Within r2SCAN, an O atom (bonded to 3 Ga; 2.79 Å from the defect) (the lower in shift of 2 such) at an O vacancy holding one H (charge +1; as H on metal; the missing O was bonded to 3 Ga; nearest metals Ga at 1.9 Å, Ga at 2.2 Å, Ga at 2.2 Å, Ga at 3.2 Å and Ga at 3.4 Å) in amorphous form of Ga$_{2}$O$_{3}$ (remark: not checked against measurements; a learned potential made the glass; without the cell's charged background, about 0.2 eV higher per unit of positive charge; with the core hole its sign may differ) is found to have an initial-state O 1s binding-energy shift (relative to its element's mean in the defect-free film) of 0.33 eV and an initial-state O 1s binding-energy shift (relative to the same atom without the defect) of -0.06 eV.